First-principles data

Task: estimate the HSE06+SOC result for the SiGe (Ge fraction 0.0625)/Si interface on a (110) Si0.90625Ge0.09375 substrate.
Answer: electron barrier from the first layer into the second -0.0369 eV, hole barrier from the first layer into the second 0.0394 eV, calculated first layer's gap 1.10 eV and calculated second layer's gap 1.10 eV

Task: estimate the HSE06+SOC result for the Ge/MgS interface on a (110) In0.1875Al0.1875Ga0.625As substrate (remark: this method failed a lab check: barrier for electrons).
Answer: electron barrier from the first layer into the second 0.652 eV

Q: What does HSE06+SOC give for the In0.3125Al0.5Ga0.1875P/InAlAs (In fraction 0.125) interface on a (001) In0.375Ga0.625P substrate?
A: The electron barrier from the first layer into the second is 0.0147 eV, the hole barrier from the first layer into the second is -0.377 eV, the calculated first layer's gap is 2.16 eV and the calculated second layer's gap is 1.80 eV.

Task: estimate the HSE06+SOC result for the In0.8125Al0.125Ga0.0625Sb/InAlSb (In fraction 0.75) interface on a (001) In0.75Al0.25Sb substrate.
Answer: electron barrier from the first layer into the second 0.165 eV, hole barrier from the first layer into the second 0.0662 eV, calculated first layer's gap 0.298 eV and calculated second layer's gap 0.529 eV

Q: What does HSE06+SOC give for Si/Si0.03125Ge0.96875 on Si0.28125Ge0.71875(001)?
A: The electron barrier from the first layer into the second is 0.726 eV, the hole barrier from the first layer into the second is -0.635 eV, the calculated first layer's gap is 0.648 eV and the calculated second layer's gap is 0.740 eV.

Task: estimate the HSE06+SOC result for the InGaSb (In fraction 0.1875)/InAlSb (In fraction 0.0625) interface on a (001) InAs0.875Sb0.125 substrate.
Answer: electron barrier from the first layer into the second 0.603 eV, hole barrier from the first layer into the second 0.446 eV, calculated first layer's gap 0.404 eV and calculated second layer's gap 1.45 eV

Task: estimate the a dielectric-dependent hybrid+SOC result for the CaHf0.25Sn0.75O3/CaSnO3 interface on a (001) SrTiO3 substrate (remark: this method failed a lab check: barrier for electrons).
Answer: electron barrier from the first layer into the second -0.784 eV

Task: estimate the HSE06+SOC result for the In0.25Ga0.75As0.8125Sb0.1875/Al0.0625Ga0.9375As0.6875Sb0.3125 interface on a (001) GaAs substrate.
Answer: electron barrier from the first layer into the second 0.318 eV, hole barrier from the first layer into the second -0.0707 eV, calculated first layer's gap 0.731 eV and calculated second layer's gap 0.979 eV